Calculated properties

Compound & Symmetry & System & Functional & Remark & Result \\
\hline
rhombohedral Al$_{4}$CoCuNi$_{2}$ & No. 166 & Al$_{\mathrm{Ni}}^{×}$, 32-site supercell & r2SCAN+rVV10 & - & DOS near E$_{F}$ (about ±0.4 eV) 0.367 states/eV per atom \\
alpha-Sr2VO4 & I4/mmm & Na substituting for V, 1 in 5 & PBEsol & - & DOS near E$_{F}$ (about ±0.4 eV) 0.258 states/eV per atom; net spin magnetisation per cell 0.000 μ_B; highest spin magnetic moment among all atomic sites 0.000 μ_B \\
monoclinic Ba$_{3}$Ga$_{2}$Zn$_{4}$ & No. 12 & Al$_{\mathrm{Zn}}$ (next to 2 Ga and 1 Zn), sublattice concentration 1/12 & PBEsol & doubtful: the cells may differ in a second way, such as a distortion that only some of them made, so their differences needn't come from the stated change & DOS near E$_{F}$ (about ±0.4 eV) 0.904 states/eV per atom \\
cubic Mo$_{3}$V & No. 225 & Cr$_{\mathrm{V}}$, sublattice concentration 1/8 & HSE06 & - & DOS near E$_{F}$ (about ±0.4 eV) 0.415 states/eV per atom \\
rhombohedral Mo$_{2}$Ta$_{5}$ & No. 166 & Zr$_{\mathrm{Ta}}$ (next to 4 Mo and 10 Ta), x_Zr = 5% & r2SCAN+SOC & - & DOS near E$_{F}$ (about ±0.4 eV) 0.915 states/eV per atom \\
trigonal Au$_{3}$Ca$_{2}$In$_{2}$Pd & No. 156 & V$_{\mathrm{Au}}^{×}$ (next to 1 Au, 4 Ca, 3 In and 3 Pd), 32-site supercell & HSE06 & - & DOS near E$_{F}$ (about ±0.4 eV) 0.386 states/eV per atom \\
trigonal Hf$_{4}$Se$_{10}$Ta & No. 164 & Cl$_{\mathrm{Se}}$ (site 1 of 5), sublattice concentration 1/40 & rVV10 & - & DOS near E$_{F}$ (about ±0.4 eV) 0.277 states/eV per atom \\
TaPtSe2Te2 & P-3m1 & neutral Se vacancy, 24-atom cell & LDA & - & DOS near E$_{F}$ (about ±0.4 eV) 0.495 states/eV per atom \\
6R-Se$_{2}$Ta & - & Na$_{\mathrm{Ta}}$ (site 1 of 2), sublattice concentration 1/8 & SCAN+rVV10 & doubtful: the cells may differ in a second way, such as a distortion that only some of them made, so their differences needn't come from the stated change & DOS near E$_{F}$ (about ±0.4 eV) 0.473 states/eV per atom \\
Nb3Mo3CoAl & R3 & - & PBEsol & - & DOS near E$_{F}$ (about ±0.4 eV) 1.048 states/eV per atom; near-E$_{F}$ spin polarization 0.94 %; highest spin magnetic moment among all atomic sites 1.012 μ_B \\
hexagonal PtSc$_{6}$Se$_{2}$ & No. 189 & - & GAM & - & DOS near E$_{F}$ (about ±0.4 eV) 1.039 states/eV per atom \\
monoclinic Mg$_{8}$SrZn$_{4}$ & No. 12 & Zn$_{\mathrm{Mg}}^{×}$ (12-fold site), 26-site supercell & PBEsol & doubtful & DOS near E$_{F}$ (about ±0.4 eV) 0.380 states/eV per atom \\
tetragonal Fe$_{2}$PdZr$_{5}$ & No. 140 & Mo$_{\mathrm{Fe}}$, sublattice concentration 1/8 & r2SCAN & - & DOS near E$_{F}$ (about ±0.4 eV) 0.883 states/eV per atom \\
monoclinic B$_{4}$Co$_{3}$Ni & No. 6 & - & optPBE-vdW & - & DOS near E$_{F}$ (about ±0.4 eV) 0.414 states/eV per atom; CoB–NiB mixing energy (Pnma endmembers as reference) -3.978 meV/atom \\
monoclinic S$_{3}$Se$_{5}$Sn$_{3}$V & No. 6 & - & r2SCAN+D3(BJ) & - & DOS near E$_{F}$ (about ±0.4 eV) 0.251 states/eV per atom; near-E$_{F}$ spin polarization 61.15 %; highest spin magnetic moment among all atomic sites 1.342 μ_B \\
trigonal MoS$_{3}$SeV & No. 156 & - & r2SCAN+D3(BJ) & - & DOS near E$_{F}$ (about ±0.4 eV) 0.169 states/eV per atom; near-E$_{F}$ spin polarization -29.66 %; highest spin magnetic moment among all atomic sites 1.074 μ_B \\